{"formula": "the gas-phase dissociation FeF⁺ → Fe⁺ + F", "xc": "ωB97M-V//ωB97X-D3(BJ)", "remark": "not checked against measurements; a ground state's spin is unsure", "dissociation energy at 0 K [eV]": 4.49}
{"formula": "(10-14) CoCl2", "case": "reaction Co* + NMe3(g) → Co(NMe3)* at a top Co atom (originally bonded to 5 Cl), cell area 1.49 nm²", "xc": "r2SCAN+rVV10", "remark": "not checked against measurements", "reaction energy for uptake of the ligand [eV]": -1.17}